r2SCAN meta-GGA predicts that GaScY6N8 (No. 10) has a reciprocal of the direction-averaged inverse hole effective mass of 0.421 m0. DFT-LDA predicts that YF3 (No. 59) (remark: doubtful) has a reciprocal of the direction-averaged inverse hole effective mass of 1.783 m0. DFT (PBEsol) gives Pb3BeTe3S (No. 160) a reciprocal of the direction-averaged inverse hole effective mass of 0.335 m0. r2SCAN meta-GGA gives TlLi2AsS4 (No. 121) ((100) in-plane biaxial strain of +1%) (remark: doubtful) a reciprocal of the direction-averaged inverse hole effective mass of 0.738 m0.